DFT results

r2SCAN run on Mg2RhAl3 (R-3m) finished: near-Fermi-level density of states (DOS, window half-width ≈ 0.4 eV) = 0.339 states/eV per atom
r2SCAN run on La3CoBi (R-3m) finished: near-Fermi-level density of states (DOS, window half-width ≈ 0.4 eV) = 0.864 states/eV per atom
PBEsol run on Ta3NbCo12 (P-6m2) finished: near-Fermi-level density of states (DOS, window half-width ≈ 0.4 eV) = 1.093 states/eV per atom
PBEsol+U run on MnV2O4 (I41/amd) (remark: not the ground state; doubtful: the cells may differ in a second way, such as a distortion that only some of them made, so their differences needn't come from the stated change) finished: near-Fermi-level density of states (DOS, window half-width ≈ 0.4 eV) = 0.485 states/eV per atom
rVV10 run on HfSnSe4 (P-1) (remark: doubtful: it relaxed to a cell whose proportions differ from the given one's by over 8%) finished: near-Fermi-level density of states (DOS, window half-width ≈ 0.4 eV) = 0.383 states/eV per atom, Voigt–Reuss–Hill shear modulus = 13.45 GPa, E_VRH = 35.64 GPa, isotropic Poisson ratio (VRH) = 0.324
TASK run on Fe5Al (P4/mmm) finished: near-Fermi-level density of states (DOS, window half-width ≈ 0.4 eV) = 0.651 states/eV per atom, DOS spin polarization near E_F = -58.48 %, maximum atom-resolved spin moment = 2.739 μ_B
optB88-vdW run on CaCu2Sb2O4Se2 (C2/m), substitutional Ge impurity at the Sb site, substitution level 1/8 finished: near-Fermi-level density of states (DOS, window half-width ≈ 0.4 eV) = 0.315 states/eV per atom
BEEF-vdW run on Ta3NbNi2Si4 (Cm) finished: near-Fermi-level density of states (DOS, window half-width ≈ 0.4 eV) = 0.317 states/eV per atom, energy relative to the composition-weighted average of Nb2NiSi2 and Ta2NiSi2 in their Immm forms = -1.454 meV atom⁻¹
HSE06 run on FePt6Ni5 (Cmmm) finished: near-Fermi-level density of states (DOS, window half-width ≈ 0.4 eV) = 0.288 states/eV per atom, DOS spin polarization near E_F = -24.54 %, maximum atom-resolved spin moment = 3.691 μ_B
MS-PBEl run on Y3MoC3 (Cmcm) finished: near-Fermi-level density of states (DOS, window half-width ≈ 0.4 eV) = 0.409 states/eV per atom
HSE06 run on HfFeIn5 (Pmmm), neutral Hf vacancy defect, supercell size: 28 atoms finished: near-Fermi-level density of states (DOS, window half-width ≈ 0.4 eV) = 0.314 states/eV per atom, total magnetic moment per cell = 0.000 μ_B, maximum atom-resolved spin moment = 2.880 μ_B
r2SCAN run on PtPd9Sn2 (P4/mmm), substitutional Pb impurity at the Sn site, substitution level 1/8 finished: near-Fermi-level density of states (DOS, window half-width ≈ 0.4 eV) = 0.854 states/eV per atom
HSE06 run on Nb2PtSi2 (C2/m), substitutional Co impurity at the Pt site, substitution level 1/6 finished: near-Fermi-level density of states (DOS, window half-width ≈ 0.4 eV) = 0.289 states/eV per atom
HSE06 run on Ca3Pd2Au7 (C2/m), substitutional Zr impurity at the Ca site (20-fold site), substitution level 1/9 finished: near-Fermi-level density of states (DOS, window half-width ≈ 0.4 eV) = 0.363 states/eV per atom
PBEsol run on La8P4Se3 (C2/m) finished: near-Fermi-level density of states (DOS, window half-width ≈ 0.4 eV) = 0.592 states/eV per atom, Voigt–Reuss–Hill shear modulus = 37.57 GPa, E_VRH = 95.48 GPa, isotropic Poisson ratio (VRH) = 0.271, polycrystalline longitudinal elastic wave velocity v_l = 4.565 km s⁻¹, transverse sound velocity v_t of the polycrystalline aggregate = 2.560 km s⁻¹
BEEF-vdW run on TiNb2Mo3 (P4/mmm), substitutional Hf impurity at the Nb site, substitution level 1/8 finished: near-Fermi-level density of states (DOS, window half-width ≈ 0.4 eV) = 1.156 states/eV per atom